Computed values

At the HSE06-D3(BJ)//r²SCAN+rVV10 level, the reaction Mo(PhEt)2 → Mo(PhEt)* + PhEt (Mo(PhEt)2 = bis(ethylbenzene)molybdenum) on hydroxylated monoclinic ZrO2(-111) with 4.5 bridging OH nm⁻² (1.33 nm² cell) (remark: r2SCAN+rVV10 missed its lab check on barriers; a higher saddle may lie on the way; a lower path may exist) shows an E_a from the adsorbed state of 1.66 eV and an energy of the transition state with respect to the separated reactants of 0.23 eV. At the rev-vdW-DF2//r²SCAN+rVV10 level, the reaction MoCl5 → MoCl4* + Cl* (opening one of the surface's Si-O bonds) on a-SiO2 with a Si-CH3 coverage of 4.1 nm⁻² (1.45 nm² cell) (remark: r2SCAN+rVV10 missed its lab check on barriers; may include the release of crowding strain; one patch of a glass that a learned potential made; the slab may have a lower form) shows an E_a from the adsorbed state of 1.79 eV and an energy of the transition state with respect to the separated reactants of 1.32 eV.